According to MACE-MPA-0 (machine-learned potential), a neutral P monovacancy (site 4 of 5) in GaIn$_{5}$P$_{5}$As [Pmm2] (24-atom cell, from the pure elements) has an energy of formation of 2.1 eV. At the PBEsol level, TaFeO$_{4}$ [C2/m] shows a max. atomic spin moment m$_{s}$ of 4.002 μ_B and a median of the optical transition energies of 5.384 eV. In experiments on TaFeO4 (P42/mnm), the ordered moment is 2.96 μB (for Fe, 77 K). At the HSE06 level, a (110) thin film of Fe$_{4}$Ge (about 9 Å thick, with Co for the outermost Fe) (remark: doubtful) shows an electron work function of 4.0 eV. At the HSE06 level, Ir$_{4}$In$_{2}$CaGe$_{4}$(100) [I-42m] (10.3 Å film) shows a calculated bandgap energy of 0.0 eV. According to PBEsol, W substituting for Am in RbAmCO5 [P63/mmc] (1 in 6) has a total magnetic moment per cell of 21 μ_B and a max. atomic spin moment m$_{s}$ of 3.577 μ_B. According to optB88-vdW, Al$_{4}$PtIr$_{3}$ [P4/mmm] has an electronic density of states near the Fermi level (within about 0.4 eV) of 0.205 states/eV per atom. At the HSE06 level, Au$_{3}$LaAs$_{2}$ [P-1] shows a calculated bandgap energy of 0.0 eV. At the LDA level, Zn$_{2}$Cu$_{4}$Y$_{3}$(010) [C2/m] (8.5 Å film) shows an electronic density of states near the Fermi level (within about 0.2 eV) of 0.698 states/eV per atom. According to PBEsol, AuHfN [I4/mmm] has a formation energy of -1.1 eV/atom. According to r2SCAN, Y4Se3STe2 [C2] has a bulk modulus of 45 GPa. According to HSE06, cobaltite (CoAsS) has a calculated widest DOS gap near the Fermi level E$_{F}$ of 1.737 eV and a calculated energy gap between occupied and unoccupied states of 1.737 eV. In experiments on it, the band gap is 0.5 eV (cobaltite). At the PBEsol level, SnTi$_{2}$N [P6$_{3}$/mmc] shows a formation energy of -1.2 eV/atom. According to WC, PtGe$_{2}$(110) [Pnnm] (4.2 Å film) (remark: doubtful) has an electron work function of 4.8 eV. At the HSE06 level, a neutral Zn monovacancy (5-fold site) in Ga$_{5}$Zn$_{3}$Sr$_{2}$ [P-4m2] (30-atom cell) shows an electronic density of states near the Fermi level (within about 0.4 eV) of 0.321 states/eV per atom. At the PBE0 level, Al3GaSb4 [P-43m] shows a calculated bandgap energy of 1.7 eV. At the r2SCAN level, a neutral S interstitial in Sc6S5 [C2/m] (33-atom cell, S-rich) shows an energy of formation of -4.0 eV. According to MACE-MPA-0 (machine-learned potential), In$_{6}$La(100) [P4/nbm] (9.8 Å film) has an E$_{surf}$ of 0.5 J m⁻². According to r2SCAN, neutral antisite Cu on the Zn sublattice (13-fold site) in Zn$_{4}$CuAu$_{2}$ [R-3m] (28-atom cell) (remark: doubtful) has an electronic density of states near the Fermi level (within about 0.4 eV) of 0.234 states/eV per atom. According to r2SCAN, a neutral In self-interstitial in ordered In$_{0.25}$Ga$_{0.75}$As$_{0.5}$Sb$_{0.5}$ [Pmm2] (32-atom cell) has a maximum change in position of a host atom of 0.307 Å. According to MACE-MPA-0 (machine-learned potential), ordered Hf$_{0.5}$Ti$_{0.5}$Ni [P2$_{1}$/m] has a lowest q = 0 optical phonon frequency ν$_{opt}$ (minus sign if imaginary) of 77.49 cm⁻¹. At the r2SCAN level, a Br-on-Se substitution in Sc$_{5}$PSe$_{4}$ [I4/m] (1 in 12) shows an electronic density of states near the Fermi level (within about 0.4 eV) of 0.478 states/eV per atom. According to MS-PBEl, SrBeSbH [P3m1] has a hole effective mass m$_{h}$* harmonically averaged over directions of 0.422 m₀. According to PBEsol, an In-on-Ga substitution in GaAu$_{2}$BaGe [I-4m2] (20% In) has an electronic density of states near the Fermi level (within about 0.4 eV) of 0.482 states/eV per atom. At the SOGGA11 level, a Cr-on-vanadium substitution (15-fold site) in V$_{3}$C [Cmcm] (1 in 18) shows an electronic density of states near the Fermi level (within about 0.4 eV) of 0.588 states/eV per atom.